Computed values

DFT-HSE06 gives a neutral In-on-Ga antisite (site 2 of 2) in In3Ga2Al2As7 (space group P1) (28-atom cell, from the pure elements) (remark: doubtful: it includes the strain energy of another functional's geometry) a formation energy E_f of 0.2 eV.
DFT-HSE06 gives a (10-11)-oriented film of Fe-Sn compound FeSn (thickness of about 8 Å, with substitution of the outermost Sn by Ge) a calculated Eg of 0.0 eV.